According to PBE, Sn$_2$ZnCdO$_6$ (space group No. 146) has a lowest ω$_{opt}$(Γ) (< 0 if imaginary) of 97.04 1/cm. According to GW (G₀W₀@LDA), matlockite-type SrFCl (space group No. 129) (+3% uniaxial strain parallel to [100]) has a calculated energy gap of 8.95 eV. At the HSE03 level, AlY$_2$ScO$_6$ (space group No. 146) shows a calculated energy gap of 5.91 eV. According to MACE-MPA-0 (machine-learned potential), a sheet of SnGeRhVSe$_6$ has a heat of formation of -0.39 eV/atom.